Relaxed structures from a DFT study of a free-standing (01-12) film of 8 cation layers cut from α (corundum, R-3c) Al2O3; indexed on a 4.8 × 4.8 × 13.0 Å cell, with 1 × (3 O replaced by 2 N) on each face per 24 Å² cell

They can include metastable forms, forms that only their symmetry keeps from distorting, and reference structures, such as a clean host or a free molecule. Many lattices were held, and may come from another functional. Learned potentials proposed many of the starting structures, and made any amorphous part.

A film (16 Al, 4 N and 18 O atoms), relaxed in r2SCAN+rVV10:
38
Lattice="4.7496 0 0 0 5.1177 0 0 0 27.1" pbc="T T F"
O 3.669 0.799 6.986
Al 4.731 1.995 7.747
Al 2.425 4.866 7.735
N 1.006 3.531 7.879
O 1.345 0.999 8.359
Al 2.281 2.482 9.1
Al 0.092 4.783 9.068
N 3.148 4.151 9.264
O 3.947 1.658 9.386
O 0.743 5.049 10.749
O 1.572 2.505 10.752
Al 4.694 1.71 11.095
Al 2.421 4.3 11.052
O 3.284 0.625 11.805
O 3.807 3.17 11.813
Al 2.341 2.068 12.528
Al 0.01 4.601 12.527
O 0.708 1.279 12.874
O 1.645 3.842 12.881
O 3.082 2.137 14.226
O 4.019 4.693 14.219
Al 4.716 1.349 14.573
Al 2.384 3.933 14.574
O 1.432 0.247 15.287
O 0.909 2.792 15.295
Al 2.319 1.707 16.005
Al 0.046 4.235 16.048
O 3.947 0.912 16.349
O 3.118 3.485 16.352
O 1.572 1.759 17.715
N 0.773 4.384 17.836
Al 4.656 0.935 18
Al 2.466 3.751 18.032
O 3.72 2.418 18.741
N 3.381 5.003 19.221
Al 2.356 1.422 19.354
Al 0.05 3.668 19.365
O 1.295 2.618 20.114
